Calculated properties

* La8CoCu2 [C2/m], Cd substituting for Cu, 1 in 6: HSE DOS within ~0.4 eV of EF 0.913 states/eV per atom
* Sn2Si3Ge2C [Pm]: LAK DOS within ~0.4 eV of EF 0.081 states/eV per atom
* NbRu5Si4 [P4/mmm]: r²SCAN+rVV10 (remark: doubtful: it includes the strain energy of another functional's geometry) E_f -0.60 eV per atom
* LaCo2B2 [I4/mmm], (100) surface, thickness t = 7.1 Å: WC E_vac − EF 3.96 eV
* ordered InP0.5As0.5 [P3m1], neutral In antisite on the As site, calculated in a cell of 36 atoms: WC DOS within ~0.4 eV of EF 0.352 states/eV per atom
* LaPt2Ge [Cmcm], (100) surface, thickness t = 10.2 Å: HSE E_vac − EF 3.65 eV
* PtNiCu2 [I4/mmm]: HSE DOS within ~0.4 eV of EF 0.490 states/eV per atom
* BaTeS3 [Pnma]: mBEEF (remark: doubtful: it includes the strain energy of another functional's geometry) E_f -1.03 eV per atom
* V6PdAl [Pm-3]: r²SCAN+D3(BJ) DOS within ~0.4 eV of EF 1.249 states/eV per atom
* MgCu4In [F-43m], Al replacing In, sublattice concentration 1/4: HSE DOS within ~0.4 eV of EF 0.340 states/eV per atom
* Zn4STe3 [P3m1]: DD-r²SCANH calculated widest band gap in the vicinity of the Fermi level 1.512 eV, calculated electronic gap between occupied and empty levels 1.512 eV
* Pt [Fm-3m], (110) surface, 9.7 Å film: GGA-PBEsol DOS within ~0.2 eV of EF 1.867 states/eV per atom
* Hf6In2S [Fm-3m]: r²SCAN a 9.178 Å, calculated density 11.45 g/cm³, average nearest-neighbor distance 2.644 Å, closest atom–atom distance 2.471 Å
* Nb2Cr3Si [P63/mmc]: vdW-DF-C09 DOS within ~0.4 eV of EF 0.608 states/eV per atom
* Ti3TaGa2N2 [P3m1], Sn replacing Ti (site 2 of 3), sublattice concentration 1/12: HSE DOS within ~0.4 eV of EF 0.340 states/eV per atom
* Mg2RhBiO6 [R3], Co substituting for Rh, 1 in 4: GGA-PBEsol energy of substitution -0.12 eV